First-principles data

| Formula | Symmetry | Case | Theory | Remark | Result |
|---|---|---|---|---|---|
| cubic InN | - | Ni on the In site, doped with 12.5% nickel | r2SCAN+rVV10 | - | total spin magnetic moment of the cell 3 μ_B; largest single-site spin moment (m_max) 1.779 μ_B |
| HfRh₆Al₅ | C2/m | neutral Al vacancy (site 2 of 3), 36-atom supercell, referenced to the pure elements | HSE06 | doubtful: it includes the strain energy of another functional's geometry | energy of formation 2.3 eV |
| Ba2OsRhO6 | R-3 | - | r²SCAN | - | density of states within about 0.4 eV of the Fermi energy 0.187 states/eV per atom; spin polarisation in the vicinity of the Fermi level 55.12 %; largest single-site spin moment (m_max) 1.866 μ_B |
| Cu₆Zn | R3̄ | - | HSE06 | doubtful: it includes the strain energy of another functional's geometry | E_form 0.0 eV/atom |